Compound & Symmetry & System & Method & Electron effective mass [m_e] \\
\hline
Mg2O3Zn & P-6m2 & +0.5% (0001) biaxial strain & LDA & 0.29 \\
O9SnSr3Ti2 & P4/mmm & uniaxial [001] strain of -1.6% & PBE & 0.62 \\
CdPbSTe & R3m & - & LDA & 0.15 \\
AlN3Sc2 & P-3m1 & - & LDA & 0.30 \\